Calculated properties

Within r2SCAN ΔSCF, a defect pair of a vacancy on the oxygen sublattice and the hydrogen interstitial in InGaZnO$_{4}$ (IGZO) (P2/m) (Ga and Zn ordered in rows, charge +1, on the O site with 2 Ga at 1.88 to 2.15 Å and 2 Zn at 1.97 Å, atom: Ga with 1 H at 1.77 Å and 4 O at 1.89 to 2.09 Å, 1.8 Å from the defect) (remark: such values missed their lab check, which had only other elements) is found to have a Ga 2p binding energy shift with respect to the pristine bulk of 0.58 eV, a Ga 2p BE shift due to initial-state effects, relative to the perfect lattice of 0.80 eV and a final-state relaxation contribution to the Ga 2p BE shift from the perfect-lattice value of -0.22 eV.